Computed values

Q: What does PBEsol give for ZrAu₄ (I4/mmm) (remark: doubtful: a reported test of magnetic order or of stability may not show what is said of it)?
A: The density of states within about 0.4 eV of the Fermi level is 0.477 states/eV per atom, the shear modulus (Hill average) is 27.08 GPa and the Young's modulus (Hill average) is 77.00 GPa.

Q: What does r2SCAN give for Sr₂CuO₂BrI (I4mm)?
A: The density of states within about 0.4 eV of the Fermi level is 0.144 states/eV per atom.

Task: estimate the HSE06 result for a neutral missing Cu atom in SrCu₃O₄ (Pm3̄n) (32-atom cell).
Answer: density of states within about 0.4 eV of the Fermi level 0.244 states/eV per atom

Task: estimate the r2SCAN+SOC result for As replacing P (next to 2 Pd and 2 Si) in PdSi₂P₃ (Imm2) (1 in 15).
Answer: density of states within about 0.4 eV of the Fermi level 0.137 states/eV per atom

Q: What does HSE06 give for Ir substituting for Ta in theta-TaN (P-6m2) (1 in 18)?
A: The density of states within about 0.4 eV of the Fermi level is 0.046 states/eV per atom.

Q: What does HISS give for Ni replacing Pd (12-fold site) in YPd₅Si (P4/mmm) (1 in 20)?
A: The density of states within about 0.4 eV of the Fermi level is 0.129 states/eV per atom.

Q: What does vdW-DF3-opt1 give for Ba2AuIn3Al4 (P-4m2)?
A: The density of states within about 0.4 eV of the Fermi level is 0.369 states/eV per atom.

Task: estimate the GFN1-xTB (tight binding) result for SnPbSi₆C₄Ge₄ (Amm2).
Answer: density of states within about 0.4 eV of the Fermi level 0.219 states/eV per atom and energy of mixing from SnSi3C2Ge2 and PbSi3C2Ge2 in the Fmm2 structure 4.806 meV/atom